Computed values

[DFT (PBE)] Ni2GeSi [Pmc21], uniaxially strained by -1% along [010]: calculated band gap = 0.00 eV
[SevenNet-0 (machine-learned potential)] ZnHfO3 [R3c]: formation energy = -2.67 eV/atom
[DFT (PBEsol)] BaAl2SnO6 [R32]: volume = 11.1 Å³/atom
[DFT (r2SCAN)] cubic perovskite SrNbO3 [Pm-3m], -2.25% biaxial strain in the (001) plane: density of states within about 0.2 eV of the Fermi level = 0.236 states/eV per atom
[PBE+D3(BJ)] BaZrTe6 [Amm2], (001) biaxial strain, ε = -0.75%: longest distance from Zr to its first shell of neighbours = 3.170 Å, strain normal to the (001) plane = 0.374 %
[DFT (PBE)] wurtzite GaP, (0001) biaxial strain, ε = +1.5% (remark: doubtful): mean electronic relative permittivity = 10.57; vs observed: unstrained GaP (F-43m): electronic permittivity 9.1 (300 K)
[DFT (PBEsol)] NaLiTa2O4 [P-3m1], (0001) biaxial strain, ε = -0.8%: volume = 10.0 Å³/atom
[DFT (PBEsol)] rhombohedral Sb [R-3m], +2% biaxial strain in the (0001) plane: energy relative to the unstrained cell = 7.117 meV/atom, mean in-plane stress, positive in tension = 1.896 GPa